DFT results

formula  symmetry  case  method  remark  result
CoNi5  P2/m, no. 10  -  DFT (PBEsol)  -  density of states within about 0.4 eV of the Fermi level 1.368 states/eV per atom; spin polarisation near the Fermi level -68.67 %; largest spin moment on one atom 1.705 μB
MgHgTe2  Pmn21  -  PET-OMAD-S (machine-learned potential)  -  bulk modulus 37 GPa
RhPtPd2Ga2  Pmc21  (110) surface, 3.6 Å film  DFT (r2SCAN)  -  surface energy 1.78 J/m²
wurtzite indium monoantimonide  P6_3mc, no. 186  point defect Pd_In, Pd doping level: 25%  hybrid DFT (HSE06)  -  theoretical gap between filled and empty levels 0.000 eV
Hf2TaSe3Te3  Cm, no. 8  2D sheet, 2 monolayers  r2SCAN+D3(BJ)-ATM+SOC  -  work function 4.74 eV
In2Al3As3Sb2  Imm2, no. 44  point defect P_Sb (next to 4 Al), 1/10 substitution  DFT (PBEsol)  -  substitution energy -0.78 eV
(11-20) SrZn2F6 surface  P-31m, no. 162  10.6 Å thick film  HISS  -  theoretical band gap 7.67 eV
Fe2GeSi  P4/mmm, no. 123  -  mTASK  doubtful  mean Fermi velocity 3.760 10⁵ m/s